α-cristobalite SiO₂(101) with a single-silanol density of 4.9 nm⁻², reaction O-SnBr3* + NH3 → O-SnBr2(NH2)* + HBr (co-reactant's ligand exchange; following O-H* + SnBr4 → O-SnBr3* + HBr; the grafted Sn is bonded to one O of the surface), 1.63 nm² cell | RPBE//r2SCAN+rVV10 (remark: r2SCAN+rVV10 missed its lab check on barriers) | ΔE‡ relative to the adsorbed reactants 1.36 eV | E(TS) − E(separated reactants) 0.74 eV | reverse energy barrier from the product state before desorption 0.06 eV | overall kinetic barrier (largest E_later − E_earlier over all pairs of states, counting desorption) 1.36 eV
bare (110)-oriented In₀.₅Ga₀.₅As substrate, etch step HBr(g) → Br (on 1 In) + H (on 1 As) (HBr splitting its H-Br bond, starting over In and As), 1.46 nm² cell | r2SCAN+rVV10 (remark: not checked against measurements; no saddle was found; the alloy is an ordered stand-in; the barrier from the intact adsorbed state is unknown) | activation energy relative to the start of the reaction path 0.00 eV
clean Ge(111)-(2×2) adatom reconstruction, reaction Ge2H6(g) → Ge2H5* + H* (dissociative adsorption; Ge2H5 goes to the Ge adatom and H to the Ge rest atom) at an adatom and the nearest rest atom (bare Ge and bare Ge), 1.66 nm² cell | HSE06-D3(BJ)//r2SCAN+rVV10 (remark: r2SCAN+rVV10 missed its lab check on barriers; a lower path may exist) | activation energy with respect to the adsorbed reactant 1.06 eV | apparent barrier referenced to separated reactants 0.50 eV | reverse activation energy 1.90 eV | energetic span of the reaction path (largest rise from any state to a later one) 1.06 eV
dimerized silicon (100)-(2×1) whose dimers each carry one hydrogen atom and one OH group, the latter always on the same side of the row, reaction O-H* + O-InMe2* → (O)2InMe* + CH4 (later ligand exchange; following O-H* + InMe3 → O-InMe2* + CH4; the grafted In is bonded to one O and one OH of the surface), 1.18 nm² cell | HSE06-D3(BJ)//r2SCAN+rVV10 with a CCSD(T) cluster correction (remark: r2SCAN+rVV10 missed its lab check on barriers) | reaction barrier 1.30 eV | reverse energy barrier from the product state before desorption 1.47 eV
β-Si3N4(0001) with 6.0 NH2 and 6.0 NH per nm², reaction Ta-N-H* + TiCl4 → Ta-N-TiCl3* + HCl (next cycle's ligand exchange; following N-H* + TaCl5 → N-TaCl4* + HCl and then N-TaCl4* + NH3 → N-TaCl3(NH2)* + HCl and then N-TaCl3(NH2)* + NH3 → N-TaCl2(NH2)2* + HCl and then N-TaCl2(NH2)2* + NH3 → N-TaCl(NH2)3* + HCl and then N-TaCl(NH2)3* + NH3 → N-Ta(NH2)4* + HCl; the grafted Ta is bonded to one NH of the surface), 1.50 nm² cell | rev-vdW-DF2//r2SCAN+rVV10 (remark: r2SCAN+rVV10 missed its lab check on barriers; a higher saddle may lie on the way; the saddle covers only a later part of the step) | activation barrier from the start of the path 1.20 eV | E(TS) − E(separated reactants) -0.69 eV | overall kinetic barrier (largest E_later − E_earlier over all pairs of states, counting desorption) 1.55 eV
MgO (100) surface, no adsorbates, ligand transfer O* + CH3COCl → O-CO(CH3)* + Cl*, which hands Cl to a top Mg atom (originally bonded to 5 O), 1.41 nm² cell | r2SCAN+rVV10 (remark: not checked against measurements) | reaction barrier with respect to the adsorbed reactant 0.10 eV | energy of the TS referenced to the separated reactants -0.46 eV | reverse activation energy 1.02 eV | effective barrier, defined as the largest rise from any state to a later state 0.10 eV
amorphous HfO2 with 6.7 OH per nm², reaction O-H* + O-HfCl3* → (O)2HfCl2* + HCl (later ligand exchange; following O-H* + HfCl4 → O-HfCl3* + HCl; the grafted Hf is bonded to one O and one OH of the surface), 1.19 nm² cell | r2SCAN+rVV10 (remark: this method missed its lab check on barriers; a higher saddle may lie on the way; may be largely strain; one patch of a glass that a learned potential made) | ΔE‡ 0.96 eV | energy barrier of the reverse surface reaction, from adsorbed products 0.23 eV | overall kinetic barrier for reaction and desorption (largest cumulative climb between any state and a later one) 1.18 eV
(100) ScF₃ at the fivefold site, ligand transfer F* + CCl4 → Cl* + CFCl3, which hands Cl to a top Sc atom (originally bonded to 5 F), 1.62 nm² cell | r2SCAN+rVV10 (remark: this method missed its lab check on barriers; the saddle may be that of another motion) | reaction barrier with respect to the adsorbed reactant 0.78 eV | energy of the TS referenced to the separated reactants 0.08 eV | transition-state energy relative to the adsorbed products 0.56 eV | overall barrier height with desorption, max(Ej − Ei) for state j after state i 0.78 eV